Within HSE06, CaCO3 (space group P21, #4) is found to have a calculated minimum direct band gap of 7.03 eV and a calculated Eg^SOC of 6.95 eV.
La2CrSbO7 (space group Imma, #74) was studied in HSE06, where its calculated minimum direct band gap equals 3.71 eV and its calculated Eg^SOC equals 3.20 eV.
Ba2SrNp3N8 (space group R3m, #160) was studied in HSE06, where its calculated minimum direct band gap equals 1.85 eV.
Within HSE06, Rb2BaPuF8 (space group I-4m2, #119) is found to have a calculated minimum direct band gap of 3.95 eV.
Within HSE06, Sr6La3Cu3Ti3O20 (space group Cm, #8) is found to have a calculated minimum direct band gap of 1.74 eV.
Within HSE06, Na8HfP4 (space group Fd-3m, #227) is found to have a calculated minimum direct band gap of 2.08 eV, a calculated Eg^SOC of 2.07 eV and a calculated direct gap Eg,dir with spin-orbit coupling included of 2.07 eV.
Rb3Ho2ErTe6 (space group C2/m, #12) was studied in r2SCAN+rVV10 (remark: 4f levels left out), where its calculated minimum direct band gap equals 2.24 eV.
V3Si2O5(OH)4 (space group P31m) was studied in HSE06, where its calculated minimum direct band gap equals 2.05 eV.